Formula & Symmetry & System & Theory & Result \\
\hline
(100)-oriented Ni$_2$ZrGe$_2$ surface & P4/nmm, #129 & 3.8 Å thick & TM & DOS within ~0.2 eV of E$_F$ 0.896 states/eV per atom \\
(010)-oriented HfRhSi surface & Pnma, #62 & 7.8 Å thick & DFT (PBEsol) & DOS within ~0.2 eV of E$_F$ 0.878 states/eV per atom \\
(110)-oriented MnRhNiGa surface & F-43m, #216 & 8.3 Å thick & HSE03 & DOS within ~0.2 eV of E$_F$ 0.325 states/eV per atom; spin polarization around the Fermi energy 15.52 %; maximum spin magnetic moment on a single atom 4.360 μB \\
SrLaAu3 & Cmcm & (001) surface, 9.1 Å film & DFT (PBEsol) & DOS within ~0.2 eV of E$_F$ 0.678 states/eV per atom \\
Ti$_3$Al & I4/mmm, #139 & - & hybrid DFT (HSE06) & DOS within ~0.2 eV of E$_F$ 0.588 states/eV per atom; average Fermi velocity 3.511 10⁵ m/s \\
(010)-oriented Ti$_5$In surface & Amm2, #38 & 8.8 Å thick & DFT (PBEsol) & DOS within ~0.2 eV of E$_F$ 1.452 states/eV per atom \\
Sr2NiCu & P63/mmc & - & vdW-DF3-opt2 & DOS within ~0.2 eV of E$_F$ 0.775 states/eV per atom \\
(10-10)-oriented NbW$_2$ surface & P-3m1, #164 & 7.8 Å thick & DFT (LDA) & DOS within ~0.2 eV of E$_F$ 0.979 states/eV per atom \\
La$_5$PSe$_4$ & I4/mmm, #139 & - & DFT (PBEsol) & DOS within ~0.2 eV of E$_F$ 0.494 states/eV per atom \\
(101)-oriented TaRh surface & P4/mmm, #123 & 4.6 Å thick & hybrid DFT (HSE06) & DOS within ~0.2 eV of E$_F$ 0.947 states/eV per atom \\
MgSc2Fe & P4/mmm & - & HSEsol & DOS within ~0.2 eV of E$_F$ 0.164 states/eV per atom \\
Zr$_6$RuIn & R-3, #148 & - & DFT (PBEsol) & DOS within ~0.2 eV of E$_F$ 1.052 states/eV per atom; Voigt–Reuss–Hill shear modulus 49.20 GPa; aggregate Young's modulus Y (VRH) 127.8 GPa; elastic stiffness c11 168.4 GPa; elastic stiffness c12 60.21 GPa; elastic stiffness c13 77.22 GPa \\
(010)-oriented La$_3$Rh$_2$In$_3$ surface & C2/m, #12 & 9.6 Å thick & hybrid DFT (HSE06) & DOS within ~0.2 eV of E$_F$ 0.637 states/eV per atom \\
Y$_5$PdCu$_4$ & P4/mmm, #123 & - & hybrid DFT (HSE06) & DOS within ~0.2 eV of E$_F$ 0.508 states/eV per atom \\
(100)-oriented VPt$_7$ surface & I4/mmm, #139 & 7.8 Å thick & hybrid DFT (HSE06) & DOS within ~0.2 eV of E$_F$ 0.556 states/eV per atom; spin polarization around the Fermi energy 14.45 %; maximum spin magnetic moment on a single atom 2.165 μB \\
Nb4SiBi2 & - & (100) film, about 10 Å thick (on the ordered crystal's own axes), with Ti for the outermost Nb & hybrid DFT (HSE06) & DOS within ~0.2 eV of E$_F$ 0.556 states/eV per atom \\
Pd$_4$Au$_4$Bi & - & (100) surface slab, around 9 Å in thickness, indices relative to the ordered structure's axes & DFT (LDA) & DOS within ~0.2 eV of E$_F$ 0.504 states/eV per atom \\
Sc2CoIn & P4/mmm & (110) surface, 8.9 Å film & DFT (LDA) & DOS within ~0.2 eV of E$_F$ 0.881 states/eV per atom; maximum spin magnetic moment on a single atom 0.001 μB \\
(10-10)-oriented NbMoCo$_4$ surface & P-3m1, #164 & 8.1 Å thick & DFT (PBEsol) & DOS within ~0.2 eV of E$_F$ 1.363 states/eV per atom; spin polarization around the Fermi energy -5.13 % \\
Nb$_3$Pd$_2$ & I4/mmm, #139 & - & DFT (PBEsol) & DOS within ~0.2 eV of E$_F$ 0.776 states/eV per atom; elastic stiffness c11 362.6 GPa; elastic stiffness c12 105.5 GPa; elastic stiffness c13 144.8 GPa; elastic stiffness c33 354.4 GPa; elastic stiffness c44 89.86 GPa \\
(110)-oriented BaCuSn surface & C2/m, #12 & 16.6 Å thick & DFT (r2SCAN) & DOS within ~0.2 eV of E$_F$ 0.443 states/eV per atom \\
ZrBi & P4/nmm & (001) surface, 12.6 Å film & DFT (PBEsol) & DOS within ~0.2 eV of E$_F$ 0.634 states/eV per atom \\
(110)-oriented MoRh surface & P4/mmm, #123 & 11.5 Å thick & DFT (PBEsol) & DOS within ~0.2 eV of E$_F$ 0.874 states/eV per atom \\
Ni$_4$CuAl$_5$ & P4/mmm, #123 & - & HSE12 & DOS within ~0.2 eV of E$_F$ 0.249 states/eV per atom \\